Computed values

HSE06 run on Lu2Ni2Al [Immm, No. 71] (remark: not checked against measurements) finished: product ρλ of resistivity and mean free path (constant mean free path, along a) = 9.24 ×10⁻¹⁶ Ω m², product ρλ of resistivity and mean free path (constant mean free path, along b) = 30.8 ×10⁻¹⁶ Ω m², product ρλ of resistivity and mean free path (constant mean free path, along c) = 13.4 ×10⁻¹⁶ Ω m², product ρλ of resistivity and mean free path (constant mean free path, averaged over directions) = 13.9 ×10⁻¹⁶ Ω m²